Computed values

| crystal | space group | system | functional | remark | energy of substitution [eV] |
|---|---|---|---|---|---|
| ZrTi3Ge3Si5 | P2 | Al substituting for Ge (next to 2 Ge, 7 Si, 3 Ti and 2 Zr), 1 in 9 | GAM | doubtful: it includes the strain energy of another functional's geometry | 0.52 |
| Si | Ia-3 | Zn substituting for Si, 1 in 64 | r²SCAN+SOC | doubtful: it includes the strain energy of another functional's geometry | 1.02 |
| In$_2$GaAl$_4$P$_7$ | #44 | substitutional thallium impurity at the indium site (Tl$_\text{In}$), 1 out of 4 | PBEsol | - | 0.89 |
| beta-LiPb | #221 | substitutional indium impurity at the lead site (In$_\text{Pb}$), 1 out of 16 | r2SCAN | - | 0.04 |
| Mg$_2$FeTaO$_6$ | #146 | substitutional ruthenium impurity at the iron site (Ru$_\text{Fe}$), 1 out of 4 | SOGGA | not the ground state; doubtful: it includes the strain energy of another functional's geometry | 1.59 |
| ordered PbS$_{0.4}$Se$_{0.4}$Te$_{0.2}$ | #8 | substitutional indium impurity at the lead site (In$_\text{Pb}$) (next to 3 S and 3 Se), 1 out of 15 | PBEsol | - | 0.55 |
| In$_2$Al$_5$As$_5$Sb$_2$ | #8 | substitutional tin impurity at the indium site (Sn$_\text{In}$) (site 2 of 2), 1 out of 6 | r2SCAN | doubtful | 1.37 |
| CaMgCu | #57 | substitutional indium impurity at the magnesium site (In$_\text{Mg}$), 1 out of 8 | HSE06 | doubtful: it includes the strain energy of another functional's geometry | -0.63 |
| Ti$_2$V$_3$C$_4$ | #12 | substitutional tungsten impurity at the vanadium site (W$_\text{V}$) (5-fold site), 1 out of 9 | vdW-DF3-opt2 | doubtful: it includes the strain energy of another functional's geometry | 0.87 |
| SbBO3 | - | Zn substituting for Sb in a sheet, 1 in 6 | PBEsol | doubtful | 1.67 |
| Cu$_2$O | #224 | substitutional tin impurity at the copper site (Sn$_\text{Cu}$), 1 out of 16 | PET-OMat-S (machine-learned potential) | - | 0.10 |
| RbHS | R3m | Ra substituting for Rb, 1 in 12 | PET-MAD-S 1.6+D3(BJ) (machine-learned potential) | - | -1.32 |
| Mo$_3$Ni | #223 | substitutional lead impurity at the molybdenum site (Pb$_\text{Mo}$), 1 out of 24 | PBEsol | - | 2.15 |
| ordered CuIn$_{0.5}$Ga$_{0.5}$O$_2$ | #44 | substitutional sulfur impurity at the oxygen site (S$_\text{O}$) (site 4 of 4), 1 out of 16 | r²SCAN+rVV10 | doubtful: it includes the strain energy of another functional's geometry | 2.74 |
| ordered RbSr$_{0.5}$Ca$_{0.5}$As | #115 | substitutional silicon impurity at the arsenic site (Si$_\text{As}$), 1 out of 8 | r2SCAN | - | 2.97 |
| LaPt4Zn | F-43m | Ag substituting for Pt, 1 in 16 | rVV10 | doubtful: it includes the strain energy of another functional's geometry | 0.93 |
| La$_2$Au$_4$GaSi$_3$ | #115 | substitutional lead impurity at the silicon site (Pb$_\text{Si}$) (4-fold site), 1 out of 12 | PET-MAD-S 1.6 (machine-learned potential) | - | 0.76 |
| scheelite-type ScVO$_4$ | - | substitutional rhenium impurity at the vanadium site (Re$_\text{V}$), 1 out of 8 | LAK | doubtful: it includes the strain energy of another functional's geometry | 3.85 |
| ScFe$_2$CP | #63 | substitutional titanium impurity at the scandium site (Ti$_\text{Sc}$), 1 out of 6 | HSE06 | doubtful: it includes the strain energy of another functional's geometry | 0.82 |
| ordered InP$_{0.25}$As$_{0.5}$Sb$_{0.25}$ | #121 | substitutional tin impurity at the indium site (Sn$_\text{In}$), 1 out of 16 | PBEsol | - | 0.68 |
| K3Zn2F7 | I4/mmm | Sr substituting for K (12-fold site), 1 in 6 | vdW-DF-cx | doubtful: it includes the strain energy of another functional's geometry | -0.22 |
| SrLaAuIn | #216 | substitutional calcium impurity at the lanthanum site (Ca$_\text{La}$), 1 out of 8 | r²SCAN+SOC | - | 0.36 |
| Pd$_5$In$_6$ | #12 | substitutional gold impurity at the palladium site (Au$_\text{Pd}$) (site 3 of 3), 1 out of 15 | SevenNet-0 (machine-learned potential) | - | 0.90 |
| ordered Cd$_{0.25}$Hg$_{0.5}$Zn$_{0.25}$S | #160 | substitutional gallium impurity at the zinc site (Ga$_\text{Zn}$), 1 out of 4 | r2SCAN | - | 1.00 |
| Cu$_2$MoSe$_4$ | #121 | substitutional tungsten impurity at the molybdenum site (W$_\text{Mo}$), 1 out of 5 | SevenNet-0 (machine-learned potential) | doubtful: it includes the strain energy of another functional's geometry | 0.09 |
| V$_3$B$_2$ | #127 | substitutional antimony impurity at the vanadium site (Sb$_\text{V}$) (12-fold site), 1 out of 18 | SOGGA | doubtful: it includes the strain energy of another functional's geometry | 2.52 |
| VTaO$_4$ | #119 | substitutional titanium impurity at the vanadium site (Ti$_\text{V}$), 1 out of 5 | HSE06 | - | -0.86 |
| SnGe2Si4 | C2 | Al substituting for Si (site 2 of 8), 1 in 16 | r2SCAN | - | 0.29 |
| W$_2$MoAl | #131 | substitutional indium impurity at the aluminum site (In$_\text{Al}$), 1 out of 8 | r²SCAN+SOC | doubtful: it includes the strain energy of another functional's geometry | 1.82 |
| cubic MgO$_2$ | - | substitutional calcium impurity at the magnesium site (Ca$_\text{Mg}$), 1 out of 16 | rev-vdW-DF2 | doubtful: it includes the strain energy of another functional's geometry | -0.28 |
| BaLaSb | I4/mmm | Sn substituting for Sb, 1 in 10 | PBEsol | - | 0.82 |
| AlSb | - | substitutional lead impurity at the aluminum site (Pb$_\text{Al}$), 1 out of 27 | mBEEF | doubtful: it includes the strain energy of another functional's geometry | 1.39 |